[transition-state theory on r2SCAN+rVV10] amorphous silicon oxycarbide with 9% C and no H (modelled as Si42C10O64), one HF molecule (remark: not checked against measurements; the glass is a bond-switching model; may hold only below about 10^3 Pa; for the intact gas, which may also react with the glass; uncertain by an order of magnitude or more; a real film may be far more permeable; in some cells a lower path may be missing, or one of the path's saddles is unconfirmed, so the barrier may be too low): median log10 gas permeability over 5 cells (mol·m⁻¹·s⁻¹·Pa⁻¹, dilute limit, 25 °C) = -12.4
[r2SCAN meta-GGA] ScAl7N8 in Cm, interstitial Ti, an ordered alloy: minimum Ti–N interatomic distance in charge state +4 = 1.85 Å, minimum Ti–N interatomic distance in charge state +3 = 1.91 Å, minimum Ti–N interatomic distance in charge state +2 = 2.09 Å, minimum Ti–N interatomic distance in charge state +1 = 2.20 Å, minimum Ti–N interatomic distance in charge state -1 = 2.06 Å, minimum Ti–N interatomic distance in charge state -3 = 2.02 Å
[r2SCAN+rVV10] clean (100) surface of TiN, reaction MoOCl4 → MoOCl3* + Cl* at a full inhibitor layer of ethanol (bound by EtOH → C2H5O* + ½ H2; 6.7 per nm²), 1.78 nm² supercell: dTS(Mo–Cl), reacting atoms = 3.06 Å, dTS(Cl–Ti), reacting atoms = 2.81 Å
[DD-r2SCAN] monoclinic HfO2 in P21/c, Ti on Hf's site next to interstitial N, in its lowest form at each charge (remark: the supercell may bias an open shell's anisotropy; not checked against measurements): dE_f/dε_∥ ((001) biaxial strain, tension positive, charge state +2, EF = E_VBM) = -17 meV/%, first derivative of the defect formation energy with respect to tensile strain, [100] uniaxial stress, q = +2, Fermi level pinned at the top of the valence band = 41 meV/%
[ωB97M-V//ωB97X-D3(BJ)] the gas-phase dissociation dmap⁺ (rearranged) → CH2NMe2 + MeCHO⁺, parent molecule: 1-dimethylamino-2-propoxyl radical (remark: not checked against measurements): dissociation energy D_0 = 5.27 eV
[ωB97X-D3(BJ)] gas-phase protolysis Ni(CH2CHCH2)Cp + N2H4 → Ni(NH2NH)Cp + CH3CHCH2: reaction entropy change ΔS at 298 K and a pressure of 1 bar = 23.9 J/(mol K), change in zero-point energy on reaction = -2.0 kJ mol⁻¹
[LAK on r2SCAN geometries] Ga2O3 (amorphous), O atom (neighbours Ga at 1.86 Å (which has 4 O), Ga at 1.87 Å (3 O), Ga at 1.95 Å (5 O); 2.95 Å from the defect) at an O vacancy (charge +1; the missing O was bonded to 3 Ga; nearest metals Ga at 1.7 Å, Ga at 2.5 Å, Ga at 2.6 Å, Ga at 3.6 Å and Ga at 3.6 Å) (remark: a learned potential made the glass; this form is never the stable one in HSE06): Ns↑ − Ns↓ in the atom's PAW sphere = 0.008 electrons, p-projected spin density integrated over the atomic PAW sphere = 0.045 electrons
[DFT (PBEsol)] Sn_3 cluster adsorbed on Mo(110), most stable structure located, not reacted with the substrate (remark: the same calculation in r2SCAN+rVV10 missed its lab check): Eb/n relative to isolated adatoms (positive = attractive) = 0.13 eV, energy cost of splitting off one atom as an isolated adatom = 0.16 eV